Simulation summary

tin(100)/hafnium oxide (100) (polar orthorhombic hafnia type) stack by r2SCAN+rVV10 with HSE06 band edges => electron Schottky barrier 1.77 eV
BaNb₄O₆(100)/iron diphosphide (101) Schottky contact by r2SCAN+rVV10 with HSE06 band edges (remark: this method failed a lab check: a barrier's change between two metals on one substrate) => electron Schottky barrier 0.92 eV, hole Schottky barrier 0.70 eV